Computed values

We ran isotropic Eliashberg theory in r²SCAN on trigonal Sc2ZrN3 (space group P-3m1, No. 164) (spin-orbit: if heavy) and found that its isotropic Eliashberg T_c is 0.6 K.
We ran AMSET without the carriers' screening of phonons (r²SCAN's bands fitted to HSE06's, with spin-orbit coupling) on niter (KNO3) (temperature: 300, bands: hse06, carriers: holes, doping: 19) and found that its AMSET thermopower at 300 K for 10¹⁹ cm⁻³ hole doping is 545 μV K⁻¹, its AMSET power factor S²σ at optimal hole doping at 300 K is 0.7 μW/(cm K²), its p-type PF_max (AMSET, best axis, 300 K) is 1.3 μW/(cm K²), its AMSET peak σS² along the most favorable axis divided by σS² along the least favorable axis at equal p-type doping and 300 K is 5.8 and its maximum p-type thermoelectric figure of merit at 300 K (assumed κ_L) is 0.02.
We ran r²SCAN+rVV10 on Ba4SnS5 (space group I4) and found that its net spin moment is 0.0 μB per atom.
We ran r²SCAN with independent particles and HSE06's gap, at long wavelengths on LaMnN3 (space group C2/m) and found that its Δn(ω→0) in the IPA is 0.986 and its independent-particle refractive index in the long-wavelength limit is 2.99.
When Hf2Sb3Te (space group Cm) is calculated with r2SCAN meta-GGA, the net spin moment is 0.0 μB per atom.
When monoclinic Cr5Se6S2 (space group C2/m, No. 12) is calculated with r2SCAN meta-GGA, the E_form is -0.8 eV atom⁻¹.
When In3AsTe6 (space group P-1) is calculated with r²SCAN+rVV10, the volume is 33 Å3/atom.
We ran r2SCAN meta-GGA on hexagonal HoMn6Sn6 (space group P6/mmm, No. 191) and found that its shear modulus of elasticity is 50 GPa and its modulus of elasticity is 119 GPa.
We ran r²SCAN+rVV10 on orthorhombic MgMoTeO6 (space group P21212, No. 18) and found that its E_form is -2.1 eV atom⁻¹.
We ran Boltzmann equation in r²SCAN+rVV10, with Zn's mass set to 112.4 on chalcopyrite-type ZnSnP2 (temperature: 300, mass of: Zn, mass: 112.4) and found that its κ_l,avg (300 K, BTE, r2SCAN, mass of one element modified) is 31.34 W/m-K, its lattice thermal conductivity along the most conductive direction at 300 K (BTE, r2SCAN, atomic mass of one element changed) is 32.44 W/m-K, its smallest principal component of the lattice thermal conductivity tensor at 300 K from the Boltzmann transport equation with r²SCAN and a modified mass for one element is 30.79 W/m-K, its κ_L,max/κ_L,min at 300 K (r²SCAN, BTE, mass of one element modified) is 1.05, its r2SCAN BTE isotope-pure κ_ph at T = 300 K, averaged over directions, with one element assigned a different mass is 34.96 W/m-K and its average frequency-normalised phonon broadening at 300 K from Boltzmann transport in r2SCAN with a modified mass for one element is 0.34 %.
When tetragonal ZrTi2Ge (space group I-4, No. 82) is calculated with r2SCAN meta-GGA, the volumetric mass density is 5.86 g cm⁻³, the E_hull (compound itself excluded from the hull) is 137 meV atom⁻¹, the E_coh is 5.22 eV atom⁻¹ and the total DOS at the Fermi energy is 0.83 per eV per atom.
When monoclinic Ca5CrN5 (space group C2/m, No. 12) (temperature: 300, mass of: Ca, mass: 87.6) is calculated with Boltzmann equation in r²SCAN+rVV10, with Ca's mass set to 87.6, the relative coherence contribution to the lattice thermal conductivity at 300 K (BTE, r2SCAN, one element's mass changed) is 7.01 %, the Γ_4ph/Γ_total of heat-carrying phonons at 300 K (r2SCAN, BTE, mass of one element changed) is 5.5 %, the phonon mean free path at 50% cumulative lattice thermal conductivity at 300 K (BTE, r2SCAN, one element's mass changed) is 52.4 nm, the r2SCAN phonon thermal conductivity in the a direction at 300 K from Boltzmann transport theory with one element's mass artificially altered is 3.77 W/m-K, the κ_l,b (300 K, BTE, r2SCAN, mass substitution on one element) is 4.13 W/m-K and the κ_L along c at 300 K (r2SCAN BTE, mass of one atomic species changed) is 2.41 W/m-K.
When tetragonal LaHfRh (space group P4/nmm, No. 129) is calculated with the bands' velocities (r²SCAN, with PBEsol's spin-orbit correction), the unscreened plasma frequency ω_p from the r²SCAN functional is 4.30 eV.
We ran DFT (PBEsol) on monoclinic Sc6CP2 (space group P21/c, No. 14) and found that its net spin moment is 0.0 μB per atom.
When orthorhombic HgAuSeF (space group Pmma, No. 51) is calculated with r2SCAN meta-GGA, the volumetric mass density is 9.68 g cm⁻³, the E_hull (compound itself excluded from the hull) is 172 meV atom⁻¹, the E_coh is 2.40 eV atom⁻¹ and the total DOS at the Fermi energy is 0.04 per eV per atom.
When TlI (Cmcm) is measured, the ionisation energy is 5.6 eV (p-type). We ran r2SCAN meta-GGA on CsCl-type TlI(321) and found that its IP is 5.7 eV.